DFT results

When Hf4RhZn intermetallic (P4/mmm, No. 123) (+1% biaxial strain in the (001) plane) is calculated with HSE06, the volume is 19.5 Å³ per atom. We ran PBEsol on zinc aluminum tin nitride (ZnAl2SnN4) (I-4, No. 82) (remark: without LO-TO splitting) and found that its top optical phonon is 705 cm⁻¹. We ran optB88-vdW on BaZn2PtAu intermetallic (I4mm, No. 107) and found that its volume is 22.4 Å³ per atom. We ran rSCAN on half-Heusler NbRuSb (F-43m) and found that its volume is 19.4 Å³ per atom.